* Ge₂Ta₃ (P4/mbm), neutral V_Ta center (6-fold site), supercell of 30 atoms: r2SCAN+D3(BJ)-ATM density of states within about 0.4 eV of the Fermi level 0.383 states/eV per atom